LAK on r2SCAN geometries predicts that an In atom (bonded to 5 O; to 6 O without the defect; 2.46 Å from the defect) at an O vacancy holding one H (charge +1; as H on metal; the missing O was bonded to 2 In and 2 Zn; nearest metals Zn at 1.7 Å, Zn at 1.8 Å, In at 2.5 Å, In at 2.7 Å and Zn at 3.6 Å) in In-Ga-Zn oxide (amorphous, 3:1:1 metal atomic ratio) (remark: such values missed their lab check, which had only other elements; a learned potential made the glass) has an indium-115 quadrupolar coupling C_Q of -258 MHz.
HSE06 on r2SCAN geometries gives an In atom (bonded to 6 O; 3.92 Å from the defect) at an O vacancy holding two H (charge 0; as two H on metals; the missing O was bonded to 2 In, 1 Ga and 1 Zn; nearest metals In at 2.0 Å, In at 2.2 Å, Ga at 2.3 Å, Zn at 2.8 Å and Ga at 3.3 Å) in In-Ga-Zn oxide (amorphous, 3:1:2 metal atomic ratio) (remark: such values missed their lab check, which had only other elements; a learned potential made the glass; includes a lasting rearrangement of the glass) an indium-115 quadrupolar coupling C_Q of 269 MHz.
HSE06 on r2SCAN geometries gives an In atom (bonded to 6 O; 3.81 Å from the defect) at an O vacancy (charge 0; the missing O was bonded to 1 In and 3 Zn; nearest metals Zn at 1.6 Å, Zn at 1.8 Å, Zn at 1.8 Å, In at 2.6 Å and Zn at 3.1 Å) in amorphous oxide of In and Zn in the atomic ratio 1:3 (remark: such values missed their lab check, which had only other elements; a learned potential made the glass) an indium-115 quadrupolar coupling C_Q of 206 MHz.
r2SCAN with semicore states gives an In atom (bonded to 6 O at 2.04 to 2.40 Å) in amorphous In-Ga-Zn oxide (In:Ga:Zn = 2:3:1) (defect-free, quenched sample 3) (remark: such values missed their lab check, which had only other elements; a learned potential made the glass) an indium-115 quadrupolar coupling C_Q of 248 MHz.
r2SCAN with semicore states predicts that an In atom (bonded to 5 O at 2.13 to 2.30 Å) in In-Ga-Zn oxide (amorphous, 10:1:1 metal atomic ratio) (defect-free, quenched sample 6) (remark: such values missed their lab check, which had only other elements; a learned potential made the glass) has an indium-115 quadrupolar coupling C_Q of 219 MHz.
HSE06 on r2SCAN geometries gives an In atom (bonded to 7 O; to 6 O without the defect; 3.43 Å from the defect) at interstitial H (charge -1; as a hydroxyl; nearest metals Ga at 2.3 Å, In at 2.6 Å, In at 2.8 Å, Ga at 3.0 Å and In at 3.3 Å) in amorphous In-Ga oxide (In:Ga = 3:1) (remark: such values missed their lab check, which had only other elements; a learned potential made the glass; the structure isn't a minimum in HSE06; it may ionize in a larger cell; metals trap two of the electrons, and in HSE06 such forms are almost never as stable as charge +1; includes a lasting rearrangement of the glass) an indium-115 quadrupolar coupling C_Q of -309 MHz.
r2SCAN with semicore states gives an In atom (bonded to 6 O at 2.10 to 2.25 Å) in In-Ga-Zn oxide (amorphous, 2:1:3 metal atomic ratio) (defect-free, quenched sample 5) (remark: such values missed their lab check, which had only other elements; a learned potential made the glass) an indium-115 quadrupolar coupling C_Q of 139 MHz.
LAK on r2SCAN geometries predicts that an In atom (with a share of the trapped electrons; neighbours O at 2.07, 2.26 and 2.28 Å; nearest metal In at 2.93 Å; 2.61 Å from the defect) at interstitial H (charge -1; as a hydroxyl; nearest metals In at 2.6 Å, In at 2.6 Å, In at 2.7 Å, Zn at 2.9 Å and In at 2.9 Å) in amorphous oxide of In and Zn in the atomic ratio 5:1 (remark: such values missed their lab check, which had only other elements; a learned potential made the glass; it may ionize in a larger cell; metals trap two of the electrons, and in HSE06 such forms are almost never as stable as charge +1; includes a lasting rearrangement of the glass) has an indium-115 quadrupolar coupling C_Q of -435 MHz and an asymmetry η<sub>Q</sub> of the quadrupole coupling tensor of 0.53.
LAK on r2SCAN geometries gives an In atom (bonded to 6 O and 1 H; to 6 O without the defect; 2.08 Å from the defect) at interstitial H (charge -1; as H on metal; nearest metals In at 1.9 Å, In at 2.1 Å, Zn at 2.7 Å, Zn at 2.9 Å and In at 3.1 Å) in In-Ga-Zn oxide (amorphous, 5:1:6 metal atomic ratio) (remark: such values missed their lab check, which had only other elements; a learned potential made the glass; usually not the lowest form at this charge) an indium-115 quadrupolar coupling C_Q of 263 MHz.
HSE06 on r2SCAN geometries predicts that an In atom (bonded to 6 O; 3.10 Å from the defect) at interstitial H (charge -1; as a hydroxyl; nearest metals Ga at 2.3 Å, Ga at 2.5 Å, Ga at 2.5 Å, Ga at 2.6 Å and Ga at 2.7 Å) in amorphous In-Ga-Zn oxide (In:Ga:Zn = 1:4:1) (remark: such values missed their lab check, which had only other elements; a learned potential made the glass; it may ionize in a larger cell; metals trap two of the electrons, and in HSE06 such forms are almost never as stable as charge +1) has an indium-115 quadrupolar coupling C_Q of -90 MHz.
r²SCAN predicts that an In atom (bonded to 5 O; to 6 O without the defect; 2.72 Å from the defect) at two interstitial H from a split H2 (charge 0; as one H on metal and a hydroxyl; the metals nearest to either H are In at 1.8 Å, Ga at 2.6 Å, In at 2.7 Å, In at 2.7 Å and In at 2.8 Å) in amorphous In-Ga oxide (In:Ga = 2:1) (remark: such values missed their lab check, which had only other elements; a learned potential made the glass) has an indium-115 quadrupolar coupling C_Q of -322 MHz and an asymmetry η<sub>Q</sub> of the quadrupole coupling tensor of 0.14.
HSE06 on r2SCAN geometries predicts that an In atom (bonded to 6 O; 2.66 Å from the defect) at interstitial H (charge -1; as H on metal; nearest metals In at 1.8 Å, In at 1.9 Å, In at 2.7 Å, In at 3.0 Å and Zn at 3.2 Å) in In-Ga-Zn oxide (amorphous, 3:2:1 metal atomic ratio) (remark: such values missed their lab check, which had only other elements; a learned potential made the glass; usually not the lowest form at this charge) has an indium-115 quadrupolar coupling C_Q of 374 MHz.
HSE06 on r2SCAN geometries predicts that an In atom (neighbours O at 2.08, 2.10, 2.11, 2.21 and 2.22 Å; nearest metal In at 3.31 Å; 2.68 Å from the defect) at interstitial H (charge +1; as a hydroxyl; nearest metals In at 2.7 Å, In at 2.7 Å, In at 2.7 Å, In at 3.2 Å and In at 3.8 Å) in am-In<sub>2</sub>O<sub>3</sub> (remark: such values missed their lab check, which had only other elements; a learned potential made the glass; the structure isn't a minimum in HSE06) has an indium-115 quadrupolar coupling C_Q of 216 MHz and an asymmetry η<sub>Q</sub> of the quadrupole coupling tensor of 0.49.
HSE06 on r2SCAN geometries gives an In atom (bonded to 6 O; 3.00 Å from the defect) at interstitial H (charge -1; as a hydroxyl; nearest metals Zn at 2.5 Å, Zn at 2.7 Å, In at 2.7 Å, In at 3.0 Å and In at 3.0 Å) in amorphous oxide of In and Zn in the atomic ratio 2:1 (remark: such values missed their lab check, which had only other elements; a learned potential made the glass; the structure isn't a minimum in HSE06; it may ionize in a larger cell; metals trap two of the electrons, and in HSE06 such forms are almost never as stable as charge +1; includes a lasting rearrangement of the glass) an indium-115 quadrupolar coupling C_Q of 158 MHz.
LAK on r2SCAN geometries gives an In atom (bonded to 5 O; 2.62 Å from the defect) at interstitial H (charge -1; as a hydroxyl; nearest metals In at 2.6 Å, In at 2.7 Å, In at 3.2 Å, In at 3.2 Å and In at 3.4 Å) in amorphous oxide of In and Zn in the atomic ratio 1:1 (remark: such values missed their lab check, which had only other elements; a learned potential made the glass; it may ionize in a larger cell; metals trap two of the electrons, and in HSE06 such forms are almost never as stable as charge +1) an indium-115 quadrupolar coupling C_Q of -149 MHz.
r2SCAN with semicore states predicts that an In atom (bonded to 6 O at 2.11 to 2.22 Å) in amorphous In-Ga-Zn oxide (In:Ga:Zn = 1:2:1) (defect-free, quenched sample 8) (remark: such values missed their lab check, which had only other elements; a learned potential made the glass) has an indium-115 quadrupolar coupling C_Q of -89 MHz.
HSE06 on r2SCAN geometries gives an In atom (bonded to 6 O; 3.99 Å from the defect) at interstitial H (charge +1; as a hydroxyl; nearest metals Ga at 2.2 Å, Ga at 2.4 Å, Ga at 2.7 Å, Ga at 2.7 Å and Ga at 2.8 Å) in amorphous oxide of In and Ga in the atomic ratio 1:2 (remark: such values missed their lab check, which had only other elements; a learned potential made the glass; includes a lasting rearrangement of the glass) an indium-115 quadrupolar coupling C_Q of -287 MHz.
HSE06 on r2SCAN geometries predicts that an In atom (with a share of the trapped electrons; neighbours O at 2.13, 2.17 and 2.35 Å; nearest metal Zn at 2.64 Å; 2.64 Å from the defect) at interstitial H (charge -1; as a hydroxyl; nearest metals Zn at 2.2 Å, Zn at 2.3 Å, Zn at 2.4 Å, Zn at 2.4 Å and Zn at 2.5 Å) in amorphous In-Zn oxide (In:Zn = 1:5) (remark: such values missed their lab check, which had only other elements; a learned potential made the glass; metals trap two of the electrons, and in HSE06 such forms are almost never as stable as charge +1; includes a lasting rearrangement of the glass) has an indium-115 quadrupolar coupling C_Q of -432 MHz and an asymmetry η<sub>Q</sub> of the quadrupole coupling tensor of 0.18.
r2SCAN with semicore states predicts that an In atom (bonded to 5 O at 2.04 to 2.29 Å) in In-Ga-Zn oxide (amorphous, 5:1:3 metal atomic ratio) (defect-free, quenched sample 5) (remark: such values missed their lab check, which had only other elements; a learned potential made the glass) has an indium-115 quadrupolar coupling C_Q of -264 MHz.
LAK on r2SCAN geometries gives an In atom (bonded to 6 O; 3.92 Å from the defect) at an O vacancy (charge 0; the missing O was bonded to 2 In and 2 Ga; nearest metals In at 1.9 Å, Ga at 2.1 Å, Ga at 2.2 Å, In at 2.4 Å and Zn at 2.9 Å) in In-Ga-Zn oxide (amorphous, 2:1:2 metal atomic ratio) (remark: such values missed their lab check, which had only other elements; a learned potential made the glass; it may ionize in a larger cell) an indium-115 quadrupolar coupling C_Q of 108 MHz.
LAK on r2SCAN geometries predicts that an In atom (bonded to 5 O at 2.08 to 2.25 Å) in amorphous oxide of In and Zn in the atomic ratio 1:2 (defect-free, quenched sample 6) (remark: such values missed their lab check, which had only other elements; a learned potential made the glass) has an indium-115 quadrupolar coupling C_Q of 221 MHz.
LAK on r2SCAN geometries gives an In atom (bonded to 6 O; 2.90 Å from the defect) at an O vacancy holding two H (charge +2; as one H on metal and a hydroxyl; the missing O was bonded to 2 In and 2 Zn; nearest metals Zn at 1.9 Å, In at 2.2 Å, In at 2.5 Å, Zn at 2.6 Å and Ga at 3.3 Å) in In-Ga-Zn oxide (amorphous, 1:1:2 metal atomic ratio) (remark: such values missed their lab check, which had only other elements; a learned potential made the glass) an indium-115 quadrupolar coupling C_Q of 226 MHz.
HSE06 on r2SCAN geometries gives an In atom (bonded to 5 O; 3.07 Å from the defect) at interstitial H (charge +1; as a hydroxyl; nearest metals Ga at 2.4 Å, Ga at 2.6 Å, Ga at 2.8 Å, In at 3.1 Å and Zn at 3.1 Å) in In-Ga-Zn oxide (amorphous, 2:1:1 metal atomic ratio) (remark: such values missed their lab check, which had only other elements; a learned potential made the glass; the sign means little, as η is near 1) an indium-115 quadrupolar coupling C_Q of -148 MHz.
r²SCAN predicts that an In atom (bonded to 5 O; to 6 O without the defect; 2.66 Å from the defect) at an O vacancy (charge +2; the missing O was bonded to 2 In and 2 Ga; nearest metals In at 2.2 Å, Ga at 2.3 Å, Ga at 2.4 Å, In at 2.7 Å and Ga at 3.3 Å) in am-InGaZnO<sub>4</sub> (remark: such values missed their lab check, which had only other elements; a learned potential made the glass) has an indium-115 quadrupolar coupling C_Q of -317 MHz and an asymmetry η<sub>Q</sub> of the quadrupole coupling tensor of 0.76.
r2SCAN with semicore states gives an In atom (bonded to 6 O at 2.10 to 2.40 Å) in amorphous In-Ga oxide (In:Ga = 1:1) (defect-free, quenched sample 7) (remark: such values missed their lab check, which had only other elements; a learned potential made the glass) an indium-115 quadrupolar coupling C_Q of -155 MHz.